N2S4O2 (P-1) / r²SCAN+rVV10 / shear modulus of elasticity: 7 GPa / modulus of elasticity: 18 GPa
rhombohedral Tl3Er7In6O24 (R-3) / DFT (r2SCAN) / shear modulus of elasticity: 55 GPa / modulus of elasticity: 147 GPa
tetragonal K2MgSb (P4/nmm) / DFT (r2SCAN) / shear modulus of elasticity: 8 GPa / modulus of elasticity: 19 GPa
rhombohedral Y4ZrN3Cl4 (R-3m) / r²SCAN+D4 / shear modulus of elasticity: 29 GPa / modulus of elasticity: 73 GPa
orthorhombic Mg5Al6O14 (Pmma) / DFT (r2SCAN) / shear modulus of elasticity: 121 GPa / modulus of elasticity: 298 GPa
monoclinic GdBiTi2O7 (P2_1) / r²SCAN+U / shear modulus of elasticity: 74 GPa / modulus of elasticity: 191 GPa
orthorhombic LiMg2AlO4 (Cmmm) / r²SCAN+rVV10 / shear modulus of elasticity: 130 GPa / modulus of elasticity: 310 GPa
D022 TaNi3 (I4/mmm) / DFT (r2SCAN) / shear modulus of elasticity: 105 GPa / modulus of elasticity: 274 GPa
hexagonal Nb4As3N (P6_3/mmc) / DFT (r2SCAN) / shear modulus of elasticity: 95 GPa / modulus of elasticity: 243 GPa
tetragonal YbPt2AuB (P4mm) / DFT (r2SCAN) / shear modulus of elasticity: 57 GPa / modulus of elasticity: 153 GPa
cubic CsCuSeS3 (P2_13) / r²SCAN+rVV10 / shear modulus of elasticity: 7 GPa / modulus of elasticity: 19 GPa
cubic Ba6Mg23Si (Fm-3m) / DFT (r2SCAN) / shear modulus of elasticity: 17 GPa / modulus of elasticity: 42 GPa